First-principles data

- Ca2PdAuP2 (P-6m2): r2SCAN reflectivity for light of wavelength 450 nm 39 %, reflectivity for light of wavelength 550 nm 38 %, reflectivity for light of wavelength 633 nm 35 %, reflectivity for light of wavelength 650 nm 35 %
- GeLaMg2Sn (I4mm): r2SCAN Im ε_inter at ħω = 3 eV 15, Im ε_inter at ħω = 5 eV 7.9
- YNi4Ga (Cmmm): r2SCAN bulk modulus K 155 GPa
- AuO6RhTe (P-31c): r2SCAN bulk-to-shear modulus ratio 4.10, compressional wave velocity 4.81 km s⁻¹, transverse speed of sound 2.06 km s⁻¹, mean sound velocity v_m 2.33 km s⁻¹, Debye temperature T_D 304 K, minimal lattice thermal conductivity (k_min) 0.95 W/(m K)